Within DFT-PBEsol, germanium incorporated on the antimony sublattice (Ge(Sb)) (site 1 of 3) in a sheet of BiSb3Se2Te4 (1-in-6 replacement) (remark: doubtful) is found to have an energy of substitution of 0.57 eV.
Within DFT-PBE, silicon incorporated on the arsenic sublattice (Si(As)) in ordered Ga0.5Al0.5As0.5Sb0.5 (R3m, #160) (1-in-7 replacement) (remark: doubtful: it includes the strain energy of another functional's geometry) is found to have an energy of substitution of 1.27 eV.
Within DFT-PBEsol, nitrogen incorporated on the selenium sublattice (N(Se)) (site 2 of 5) in Zn6SSe5 (P1, #1) (1-in-10 replacement) is found to have an energy of substitution of 2.52 eV.
Within DFT-r2SCAN, cadmium incorporated on the lithium sublattice (Cd(Li)) (site 1 of 2) in Li2SnWO6 (R3, #146) (1-in-8 replacement) is found to have an energy of substitution of 3.64 eV.